| compound | space group | system | method | remark | result |
|---|---|---|---|---|---|
| double perovskite Ba2YOsO6 (110) surface | - | film thickness 8.8 Å | DFT (PBEsol) | not the ground state | density of states within about 0.2 eV of the Fermi level 0.387 states/eV per atom; spin polarisation near the Fermi level -11.26 %; largest spin moment on one atom 0.974 μB |
| Mg2Sc2Ir4B | I4/mmm | (101) surface, 18.7 Å film | HSE12s | - | density of states within about 0.2 eV of the Fermi level 0.192 states/eV per atom |